{"formula": "bilayer of GaSe-type GaInSe2 (Se-Ga-In-Se from the bottom) on ZrSe2 in AbC AbbA stacking", "case": "stacking order: bottom → top, anions: uppercase, in-plane lattices: strained to match", "xc": "LDA", "remark": "not checked against measurements", "VB edge position relative to E_vac on the upper side [eV]": -6.042, "CB edge position vs. top vacuum level [eV]": -5.617}
{"formula": "P-AlS/PtS2 with GaSe-type AlS above PtS2, AbC BccB stacking", "case": "stacking order: bottom → top, anions: uppercase, in-plane lattices: strained to match", "xc": "LDA", "remark": "not checked against measurements", "VB edge position relative to E_vac on the upper side [eV]": -6.046, "CB edge position vs. top vacuum level [eV]": -4.584}
{"formula": "bilayer of GaSe-type GaInS2 (S-Ga-In-S from the bottom) on GaSe in AbbA BaaB stacking", "case": "stacking order: bottom → top, anions: uppercase, in-plane lattices: strained to match", "xc": "r2SCAN+rVV10", "remark": "not checked against measurements", "energy of the top of the valence band measured from the vacuum level on the upper side, at 0.14 of the distance from Γ to K [eV]": -6.308, "fraction of the VBM probability density in layer 1 from the bottom [%]": 70, "fraction of the VBM probability density in layer 2 from the bottom [%]": 30, "Γ-valley conduction band edge Ec relative to the vacuum level on the upper side [eV]": -4.481, "CBM weight on layer 1 from the bottom [%]": 9, "CBM weight on layer 2 from the bottom [%]": 91}
{"formula": "AbbA BcA-stacked parallel MgCl2-on-GaS heterobilayer", "case": "stacking order: bottom → top, anions: uppercase, in-plane lattices: strained to match", "xc": "optB86b-vdW", "remark": "not checked against measurements", "VB edge position relative to E_vac on the upper side [eV]": -6.266, "CB edge position vs. top vacuum level [eV]": -3.795}
{"formula": "bilayer of α-In2Se3-type Ga2Te3 (fourfold side down) in AbBcA BcCaB stacking", "case": "bottom-up stacking notation, uppercase anions", "xc": "rev-vdW-DF2 with spin-orbit coupling", "remark": "not checked against measurements; rough, as the gap is nearly or fully closed; a layer's own planes slip at some shifts, so it may keep its form only by symmetry", "vacuum-aligned VBM at Γ (upper-side vacuum) [eV]": -5.155, "fraction of the VBM probability density in layer 1 from the bottom [%]": 2, "fraction of the VBM probability density in layer 2 from the bottom [%]": 98, "lowest conduction-band energy referred to the vacuum above (at 0.96 of the way from the zone centre to M) [eV]": -5.276, "CBM weight on layer 1 from the bottom [%]": 65, "CBM weight on layer 2 from the bottom [%]": 35}
{"formula": "a bilayer of WSiGeN4 (N-Si-N-W-N-Ge-N from the bottom) in AbBcBbA CbBaBbC stacking", "case": "sites lettered from the bottom, anions in capitals", "xc": "rev-vdW-DF2 with spin-orbit coupling", "remark": "not checked against measurements", "energy of the top of the valence band measured from the vacuum level on the upper side, at 0.03 of the distance from Γ to K [eV]": -5.733, "fraction of the VBM probability density in layer 1 from the bottom [%]": 2, "fraction of the VBM probability density in layer 2 from the bottom [%]": 98, "energy of the conduction band bottom at K with the top-side vacuum level set to zero [eV]": -4.571, "CBM weight on layer 1 from the bottom [%]": 100, "CBM weight on layer 2 from the bottom [%]": 0.00}
{"formula": "SnSSe/GaSe van der Waals bilayer in AbbA BaC stacking, upper SnSSe layer with Se facing GaSe, S facing vacuum and Sn in between", "case": "stacking order: bottom → top, anions: uppercase, in-plane lattices: strained to match", "xc": "r2SCAN+rVV10", "remark": "not checked against measurements", "energy of the top of the valence band measured from the vacuum level on the upper side, at 0.21 of the distance from Γ to K [eV]": -6.319, "fraction of the VBM probability density in layer 1 from the bottom [%]": 89, "fraction of the VBM probability density in layer 2 from the bottom [%]": 11, "vacuum-aligned CBM at M (top-side vacuum reference) [eV]": -5.421, "CBM weight on layer 1 from the bottom [%]": 3, "CBM weight on layer 2 from the bottom [%]": 97}
{"formula": "bilayer of H-MoSTe (S-Mo-Te from the bottom) on H-MoSTe (Te-Mo-S from the bottom) in AbA BaB stacking", "case": "bottom-up stacking notation, uppercase anions", "xc": "optB86b-vdW", "remark": "not checked against measurements", "VB edge position relative to E_vac on the upper side [eV]": -3.906, "CB edge position vs. top vacuum level [eV]": -3.551}
{"formula": "PtSSe (Se/Pt/S, bottom to top) atop monolayer PtSe2, AbC BaC stacking", "case": "stacking order: bottom → top, anions: uppercase, in-plane lattices: strained to match", "xc": "rev-vdW-DF2", "remark": "not checked against measurements", "VB edge position relative to E_vac on the upper side [eV]": -6.103, "CB edge position vs. top vacuum level [eV]": -5.409}
{"formula": "AbbA CbA-stacked antiparallel heterobilayer of MgBr2 on GaSe", "case": "stacking order: bottom → top, anions: uppercase, in-plane lattices: strained to match", "xc": "r2SCAN+rVV10", "remark": "not checked against measurements", "energy of the top of the valence band measured from the vacuum level on the upper side, at 0.21 of the distance from Γ to K [eV]": -5.884, "fraction of the VBM probability density in layer 1 from the bottom [%]": 97, "fraction of the VBM probability density in layer 2 from the bottom [%]": 3, "Γ-valley conduction band edge Ec relative to the vacuum level on the upper side [eV]": -3.532, "CBM weight on layer 1 from the bottom [%]": 98, "CBM weight on layer 2 from the bottom [%]": 2}
{"formula": "6-layer MoS2 film with stacking AbA BcB AbA CaC AbA BcB, lettered from the bottom", "case": "bottom-up stacking notation, uppercase anions", "xc": "optB86b-vdW", "remark": "not checked against measurements", "VB edge position relative to E_vac on the upper side [eV]": -5.540, "CB edge position vs. top vacuum level [eV]": -4.595}
{"formula": "a bilayer of GaSe-type GaInSe2 (Se-In-Ga-Se from the bottom) on SnSe2 in AbC BccB stacking", "case": "sites lettered from the bottom, anions in capitals, strained to a common lattice", "xc": "HSE06 on r2SCAN+rVV10 geometries", "remark": "not checked against measurements", "energy of the top of the valence band measured from the vacuum level on the upper side, at 0.25 of the distance from Γ to K [eV]": -6.161, "fraction of the VBM probability density in layer 1 from the bottom [%]": 22, "fraction of the VBM probability density in layer 2 from the bottom [%]": 78, "vacuum-aligned CBM at M (top-side vacuum reference) [eV]": -4.829, "CBM weight on layer 1 from the bottom [%]": 98, "CBM weight on layer 2 from the bottom [%]": 2}
{"formula": "HfSSe-on-ZrS2 bilayer, AbC AbC stacked, with the HfSSe layer ordered S-Hf-Se upward", "case": "stacking order: bottom → top, anions: uppercase, in-plane lattices: strained to match", "xc": "HSE06 on r2SCAN+rVV10 geometries", "remark": "not checked against measurements", "vacuum-aligned VBM at Γ (upper-side vacuum) [eV]": -6.366, "fraction of the VBM probability density in layer 1 from the bottom [%]": 0.00, "fraction of the VBM probability density in layer 2 from the bottom [%]": 100, "vacuum-aligned CBM at M (top-side vacuum reference) [eV]": -5.114, "CBM weight on layer 1 from the bottom [%]": 98, "CBM weight on layer 2 from the bottom [%]": 2}
{"formula": "parallel-aligned van der Waals bilayer of MoSi2N4 with an AbBcBbA bottom layer and a BcCaCcB top layer", "case": "out-of-plane pressure of 1 GPa, stacking labeled bottom to top, anions in uppercase", "xc": "rev-vdW-DF2", "remark": "not checked against measurements", "VB edge position relative to E_vac on the upper side [eV]": -5.374, "CB edge position vs. top vacuum level [eV]": -3.822}
{"formula": "HfSSe-on-HfSe2 bilayer, AbC AbC stacked, with the HfSSe layer ordered S-Hf-Se upward", "case": "stacking order: bottom → top, anions: uppercase, in-plane lattices: strained to match", "xc": "optB86b-vdW", "remark": "not checked against measurements", "VB edge position relative to E_vac on the upper side [eV]": -5.538, "CB edge position vs. top vacuum level [eV]": -5.200}
{"formula": "HfSSe/GaSe van der Waals bilayer in AbbA CaB stacking, upper HfSSe layer with Se facing GaSe, S facing vacuum and Hf in between", "case": "stacking order: bottom → top, anions: uppercase, in-plane lattices: strained to match", "xc": "r2SCAN+rVV10", "remark": "not checked against measurements", "energy of the top of the valence band measured from the vacuum level on the upper side, at 0.17 of the distance from Γ to K [eV]": -5.892, "fraction of the VBM probability density in layer 1 from the bottom [%]": 87, "fraction of the VBM probability density in layer 2 from the bottom [%]": 13, "vacuum-aligned CBM at M (top-side vacuum reference) [eV]": -4.930, "CBM weight on layer 1 from the bottom [%]": 0.00, "CBM weight on layer 2 from the bottom [%]": 100}
{"formula": "monolayer boron phosphide on a polar monolayer of CuInP2Se6", "case": "2×2 on 1×1 cells, the polar layer strained to fit, the polar layer's dipole away from boron phosphide, which lies on its side without the Cu", "xc": "r2SCAN+rVV10", "remark": "not checked against measurements", "E_VBM − E_vac,above at K in the folded supercell BZ [eV]": -5.327, "fraction of the VBM probability density in layer 1 from the bottom [%]": 5, "fraction of the VBM probability density in layer 2 from the bottom [%]": 95, "conduction band edge position at the folded-zone centre, referred to the vacuum above the upper surface [eV]": -4.482, "CBM weight on layer 1 from the bottom [%]": 98, "CBM weight on layer 2 from the bottom [%]": 2}
{"formula": "bilayer of GaSe-type Ga2SSe (S-Ga-Ga-Se from the bottom) on HfS2 in AbC BaaB stacking", "case": "stacking order: bottom → top, anions: uppercase, in-plane lattices: strained to match", "xc": "HSE06 on r2SCAN+rVV10 geometries", "remark": "not checked against measurements", "energy of the top of the valence band measured from the vacuum level on the upper side, at 0.17 of the distance from Γ to K [eV]": -6.388, "fraction of the VBM probability density in layer 1 from the bottom [%]": 11, "fraction of the VBM probability density in layer 2 from the bottom [%]": 89, "vacuum-aligned CBM at M (top-side vacuum reference) [eV]": -4.734, "CBM weight on layer 1 from the bottom [%]": 100, "CBM weight on layer 2 from the bottom [%]": 0.00}
{"formula": "α-In2Se3-type Ga2Se2Te QL, atomic order Se-Ga-Se-Ga-Te (bottom first)", "case": "polar form = fourfold metal below, reversed form = fourfold metal above, evaluated at the polar form's lattice", "xc": "LDA", "remark": "not checked against measurements", "VB edge position relative to E_vac on the upper side [eV]": -4.916, "CB edge position vs. top vacuum level [eV]": -3.776}
{"formula": "BP/WSSe heterobilayer (BP above, WSSe ordered S–W–Se bottom to top) in the AbA Ba stacking", "case": "stacking order: bottom → top, anions: uppercase, in-plane lattices: strained to match", "xc": "rev-vdW-DF2", "remark": "not checked against measurements", "VB edge position relative to E_vac on the upper side [eV]": -5.218, "CB edge position vs. top vacuum level [eV]": -4.385}
{"formula": "CuYP2S6 monolayer, CuInP2S6 structure type", "case": "polarization up, relaxed from polar initial positions", "xc": "HSE06 on r2SCAN+rVV10 geometries", "remark": "not checked against measurements; another form is lower than the polar one", "vacuum-aligned VBM at Γ (upper-side vacuum) [eV]": -6.827, "energy of the conduction band bottom at K with the top-side vacuum level set to zero [eV]": -3.670}